Simulation summary

formula	symmetry	case	functional	remark	result	experiment
Ti$_2$TaCu$_3$	P2/m	-	GGA-PBEsol	-	longitudinal sound velocity v$_l$ (polycrystalline) 4.790 km s⁻¹; polycrystalline shear wave velocity 2.160 km s⁻¹; Θ$_D$ (elastic) 301.1 K	-
MgGeP$_2$O$_8$	C2/m	ε = +2% along [001], all other strain components zero	r²SCAN	-	lowest optical phonon frequency at Γ (imaginary shown as negative) 138.3 cm-1; mean clamped-ion dielectric constant 2.887; direction-averaged n(0) 1.699	-
YTiInGa	F$\bar{4}$3m	-	PBEsol+SOC	not the ground state	N(E) within ~0.2 eV of E$_F$ 1.157 states/eV per atom; largest local spin magnetic moment μ$_{spin}$ 0.781 μB; largest orbital moment magnitude on any atom 0.043 μB	-
Pd$_9$Mg$_2$Zn	P$\bar{3}$m1	-	GGA-PBEsol	-	N(E) within ~0.4 eV of E$_F$ 0.842 states/eV per atom; polycrystalline shear modulus in the Voigt-Reuss-Hill approximation 44.77 GPa; Hill Young's modulus E$_H$ 122.9 GPa; max. Γ phonon freq. (computed cell) 275.2 cm-1; mixing energy relative to Pd$_3$Zn and Pd$_3$Mg in the Pm$\bar{3}$m structure 1.290 meV atom⁻¹; Poisson's ratio from the Hill-averaged bulk and shear moduli 0.373	-
NaAlS2	I-42d	-	TASK	-	calculated min. direct gap 5.785 eV	-
Ge$_2$Sn$_5$Si	Cmm2	biaxially strained by +1.5% in the (001) plane	GGA-PBEsol	-	cell volume per atom 32 Å³ per atom	-
Sc5Al2N7	R-3m	+1.5% biaxial strain in the (0001) plane	PET-OMAD-S (machine-learned potential)	-	isotropic average of the lattice thermal conductivity tensor at 300 K 13.29 W m⁻¹ K⁻¹; κ$_L$ perpendicular to c at 300 K 13.23 W m⁻¹ K⁻¹; c-axis κ$_{lat}$ at 300 K 13.43 W m⁻¹ K⁻¹; average lattice thermal conductivity of the isotopically pure crystal at 300 K 13.30 W m⁻¹ K⁻¹	-
InAl4Sb5	R3m	-	GGA-PBEsol	-	elastic modulus C$_{13}$ 28.14 GPa; elastic modulus C$_{33}$ 98.32 GPa; elastic modulus C$_{44}$ 23.89 GPa; Poisson's ratio from the Hill-averaged bulk and shear moduli 0.276; theoretical Vickers hardness (H$_v$, empirical model) 4.090 GPa; longitudinal sound velocity v$_l$ (polycrystalline) 4.373 km s⁻¹	-
Nb$_3$MoSi$_2$Ge$_2$	Pmm2	-	HSE	-	cell volume per atom 16 Å³ per atom	-
Mg$_2$Sc$_2$Ni	I4/mmm	biaxially strained by +2% in the (001) plane	LDA	-	N(E) within ~0.2 eV of E$_F$ 0.550 states/eV per atom; energy difference ΔE with respect to the unstrained lattice 5.014 meV atom⁻¹; mean in-plane stress σ$_∥$ (positive = tensile) 2.318 GPa	-
CoSn	P6$_3$/mmc	-	rVV10	-	N(E) within ~0.2 eV of E$_F$ 1.021 states/eV per atom; average Fermi velocity 3.103 10⁵ m/s	-
Cu$_2$MnTiS$_2$Se$_2$	Fmm2	-	GGA-PBEsol	not the ground state	direction-averaged hole mass m$_h$ (harmonic mean) 0.362 m_0; polycrystalline shear modulus in the Voigt-Reuss-Hill approximation 15.07 GPa; Hill Young's modulus E$_H$ 42.44 GPa; largest local spin magnetic moment μ$_{spin}$ 3.956 μB; Poisson's ratio from the Hill-averaged bulk and shear moduli 0.408; longitudinal sound velocity v$_l$ (polycrystalline) 4.544 km s⁻¹	-
CuO	P42/mmc	-	r²SCAN	-	mass density 6.153 g/cc; mean nearest-neighbor separation 1.933 Å; a 2.895 Å; lattice parameter c 5.123 Å; average distance from the Cu site to its 4 nearest neighbors 1.933 Å	CuO (monoclinic, C2/c): density 6.4 g/cm³ (298 K)
CrRu$_2$Si	R$\bar{3}$m	-	GGA-PBEsol	-	E$_f$ -0.4 eV per atom	-
As2O2Te	I4/mmm	-	HISS	-	N(E) within ~0.2 eV of E$_F$ 0.088 states/eV per atom	-
SrNiCuSi	R3m	-	GGA-PBEsol	-	cell volume per atom 19 Å³ per atom	-
Sn$_3$Si$_7$	R3m	same cell size and shape as Ge$_3$Si$_7$	r²SCAN	without LO-TO splitting	maximum zone-center phonon frequency (no LO-TO splitting) 559 cm-1	-
Ca3HgF8	Pm-3m	-	B3PW91	-	calculated bandgap energy 5.5 eV	-
Ni$_2$AuPb	Fm$\bar{3}$m	-	BEEF-vdW	-	lowest optical phonon frequency at Γ (imaginary shown as negative) 102.9 cm-1	-
CsBrF$_2$	R$\bar{3}$m	biaxially strained by +1.5% in the (0001) plane	MS0	-	calculated bandgap energy 3.9 eV	-
Pd2Ni	I4/mmm	+2% uniaxial strain along [001]	SevenNet-l3i5 (machine-learned potential)	doubtful: it relaxed to a cell whose proportions differ from the given one's by over 8%; without LO-TO splitting	maximum zone-center phonon frequency (no LO-TO splitting) 247 cm-1	-
Pt$_2$ZnAl	P4/mmm	-	optB88-vdW	-	N(E) within ~0.4 eV of E$_F$ 0.259 states/eV per atom	-
Li$_5$CuO$_4$	C2/m	-	GGA-PBEsol	without LO-TO splitting	maximum zone-center phonon frequency (no LO-TO splitting) 636 cm-1	-
Sr$_3$As$_2$	P$\bar{3}$m1	-	LDA	-	E$_f$ -1.2 eV per atom	Sr3As2 (phase not stated): formation enthalpy -147.3 kcal/mol (298 K)